First-principles data

Ba<sub>3</sub>Ge<sub>2</sub>Sb<sub>2</sub> in Immm, no. 71
functional: r²SCAN+rVV10
wavelength of the reflectance dip: 590 nm
R at the reflectance dip: 32 %

intermetallic Ag<sub>2</sub>AuZn<sub>6</sub> in C2/c, no. 15
functional: DFT-r2SCAN
E<sub>form</sub>: -0.04 eV/atom

lanthanum magnesium palladium antimonide (LaMgPd<sub>4</sub>Sb<sub>2</sub>) in R-3m, no. 166
functional: DFT-r2SCAN
first-neighbor distance r(Mg–Pd): 2.57 Å
first-neighbor distance r(Pd–Sb): 2.67 Å
first-neighbor distance r(La–Pd): 3.20 Å

potassium zinc palladium fluoride (K<sub>4</sub>Zn<sub>3</sub>PdF<sub>12</sub>) in Im-3m, no. 229
functional: DFT-r2SCAN
largest on-site spin moment (sphere-integrated): 1.39 Bohr magnetons

nickel palladium selenide (Ni<sub>2</sub>PdSe<sub>4</sub>) in P-1, no. 2
functional: DFT-r2SCAN
real part of the dielectric function at 633 nm: -5.5
imaginary part of the relative permittivity at 633 nm: 17

intermetallic Y<sub>2</sub>ScAl in Imm2, no. 44
functional: DFT-r2SCAN
Bader partial charge averaged over Al sites: -2.19 e

C<sub>12</sub>H<sub>7</sub>Br<sub>3</sub>O in P-1, no. 2
functional: r²SCAN + spin-orbit coupling
valence-band spin splitting: 0.00 meV
linear-in-k valence-band spin-splitting parameter: 0.00 eV Å
spin-orbit-induced spin splitting in the conduction band: 0.00 meV
spin-splitting coefficient α for conduction electrons: 0.00 eV Å

LaYCuZn in P4mm
functional: DFT-r2SCAN
imaginary part of the interband dielectric function at 3 eV: 9.1
imaginary part of the interband dielectric function at 5 eV: 7.7